DFT results

compound	space group	functional	calculated E_gap [eV]
AuPt2S4	P2/m	HSE06	0.93